melt-quenched amorphous InGaZnO4 (quench rate 3 K/ps), Ga atom (neighbours O at 1.87, 1.89 and 1.91 Å; H at 1.56 Å; nearest metal In at 2.91 Å; 1.53 Å from the defect) at an O vacancy holding one H (charge +1; as H on metal; the missing O was bonded to 1 Ga and 2 Zn; nearest metals Ga at 1.5 Å, Zn at 2.0 Å, Zn at 2.6 Å, Ga at 2.9 Å and Ga at 2.9 Å) by DFT (r2SCAN) (remark: not checked against measurements; a learned potential made the glass; includes a lasting rearrangement of the glass; without the cell's charged background, about 0.2 eV higher per unit of positive charge; with the core hole its sign may differ) => initial-state Ga 1s binding-energy shift (relative to its element's mean in the defect-free film) 0.23 eV, initial-state Ga 1s binding-energy shift (relative to the same atom without the defect) 0.45 eV